Simulation summary

Sc3Ni3Al (space group Cmcm, orthorhombic) | DFT-r2SCAN | calculated band gap: 0.00 eV
LiGaTeS (space group Pna2_1, orthorhombic) | DFT-HSE06 | calculated band gap: 3.24 eV